First-principles data

DFT-r2SCAN run on ordered CdS₀.₂₅Te₀.₇₅ (#25), Cl-on-S substitution (Cl_S), site fraction 1/4 finished: lattice parameter along the a axis = 4.586 angstrom, b-axis length = 9.108 angstrom, c-axis length = 6.342 angstrom, mean dopant–neighbour distance over the 4 closest atoms = 2.858 angstrom, per-atom volume change ΔV/V_0 = 1.908 %